Simulation summary

r2SCAN+rVV10 run on single cobalt adatom on bare WC(0001) ending in W finished: nearest W neighbor distance at the minimum-energy binding site = 2.48 Å, perpendicular height over the clean surface's highest atom, in the most favorable site = 1.81 Å, q_Bader at the most stable adsorption site = -0.20 e, adatom local spin magnetic moment, magnitude, by Hirshfeld analysis at the energetically most favorable site = 1.79 Bohr magnetons
PBEsol run on Al adatom on W(211) finished: nearest W neighbor distance at the minimum-energy binding site = 2.61 Å, perpendicular height over the clean surface's highest atom, in the most favorable site = 1.23 Å, q_Bader at the most stable adsorption site = 0.67 e, adatom local spin magnetic moment, magnitude, by Hirshfeld analysis at the energetically most favorable site = 0.00 Bohr magnetons